DFT results

GaInSe2, two-dimensional structure, two layers, turned 180°, Se over In
functional: LDA
remark: doubtful
ionisation energy: 5.92 eV

BiSbSe3, two-dimensional structure, two layers, turned 180°, Se over Se
functional: LDA
ionisation energy: 5.73 eV

SeTeW, two-dimensional structure, two layers, parallel, Te over Se
functional: r²SCAN
remark: doubtful
ionisation energy: 5.47 eV

Cd2ClP, two-dimensional structure, two layers, parallel, Cd over Cd
functional: HSE
remark: doubtful
ionisation energy: 4.85 eV

CGe, two-dimensional structure, two layers, turned 180°, C over a hollow
functional: LDA
ionisation energy: 5.25 eV

InS, two-dimensional structure, two layers, turned 180°, S over a hollow
functional: revPBE+D3(BJ)
ionisation energy: 6.00 eV

Sb2SeTe2, two-dimensional structure, two layers, parallel, Te over Te
functional: PBE+D3(BJ)
remark: doubtful
ionisation energy: 5.26 eV

InSbSeTe2, two-dimensional structure, two layers, turned 180°, Te over Se
functional: HSE06@PBE
remark: doubtful
ionisation energy: 5.65 eV

SSeW, two-dimensional structure, two layers, turned 180°, S over Se
functional: PBE+D3(BJ)
remark: doubtful
ionisation energy: 4.35 eV

InGaTe2, sheet
functional: PBEsol+D3
remark: doubtful
ionisation energy: 5.38 eV

MoS2, two-dimensional structure, two layers, parallel, S over S
functional: PBE+D3(BJ)
ionisation energy: 5.70 eV

Se2Ti, two-dimensional structure, two layers, turned 180°, Se over Ti
functional: GGA-PBE
ionisation energy: 5.92 eV